At the MACE-MPA-0 (machine-learned potential) level, AgCuAlInS4 (I-4) shows a shear modulus (Hill average) of 20.58 GPa, a Young's modulus (Hill average) of 55.70 GPa, an elastic constant C11 of 79.22 GPa, an elastic constant C12 of 58.27 GPa, an elastic constant C13 of 53.84 GPa and an elastic constant C33 of 79.36 GPa. According to TM, rhombohedral Ag<sub>3</sub>Ru<sub>4</sub> (#166) ((0001)-plane biaxial strain: -2%) has a density of states within about 0.2 eV of the Fermi level of 0.983 states/eV per atom. According to DFT-r2SCAN, AcLaTl2Te3Se (C2/m) (+0.5% biaxial strain in the (001) plane) has a hole mass (harmonic mean over directions) of 0.320 m_e, an energy relative to the unstrained cell of 0.291 meV/atom and a mean in-plane stress, positive in tension of 0.245 GPa. At the MGGAC level, monoclinic Ta<sub>7</sub>Mo (#12) shows a density of states within about 0.2 eV of the Fermi level of 1.047 states/eV per atom.